DFT results

With r2SCAN meta-GGA, we obtain for an O atom (bonded to 2 In, 1 Ga and 1 Zn; 2.79 Å from the defect) at interstitial H (charge -1; as H on metal; nearest metals In at 1.8 Å, Zn at 2.0 Å, Zn at 2.4 Å, Zn at 2.5 Å and In at 3.2 Å) in amorphous InGaZnO4 of low density (5.24 g/cm³) (remark: such values missed their lab check; a learned potential made the glass; usually not the lowest form at this charge) an oxygen-17 quadrupolar coupling C_Q of 4.25 MHz and an electric-field-gradient (EFG) asymmetry η of 0.39.